Calculations on H2Se adsorbed on clean Ge(100)-(2×2), primitive cell, buckled dimers (coverage 0.78 per nm², reacted: split into SeH (on Ge) and H (on Ge), 1 Se-H bond opened) with HSE06-D3//r2SCAN+rVV10 (remark: the same calculation in r2SCAN+rVV10 missed its lab check; other products may be lower) yield a reactive adsorption energy relative to the gas-phase molecule (negative = exothermic) of -1.78 eV.
Calculations on CF2 adsorbed on the α-cristobalite SiO2 (101) surface (4.9 single silanols nm⁻²) (coverage 0.61 per nm², reacted: CHOF2 (with OH from the surface, on Si)) with rev-vdW-DF2//r2SCAN+rVV10 (remark: the same calculation in r2SCAN+rVV10 missed its lab check; other products may be lower) yield a reactive adsorption energy relative to the gas-phase molecule (negative = exothermic) of -1.56 eV.
With RPBE-D3//r2SCAN+rVV10, we obtain for Hf(NEt2)4 adsorbed on Si(100)-(2×1), with one OH and one H on each dimer, and every OH on the same side of the row (coverage 0.42 per nm², reacted: HfC16H41N4 (with H from the surface, on O)) (remark: not checked against measurements; other products may be lower) a reactive adsorption energy relative to the gas-phase molecule (negative = exothermic) of -1.74 eV.
Calculations on adsorbed MoO2Cl2 on a bare monoclinic ZrO2 (-111) surface (coverage 0.75 per nm², reacted: split into MoO2Cl (on O and Zr) and Cl (on Zr), 1 Mo-Cl bond opened) with r2SCAN+rVV10 (remark: not checked against measurements; other products may be lower) yield a reactive adsorption energy relative to the gas-phase molecule (negative = exothermic) of -3.21 eV.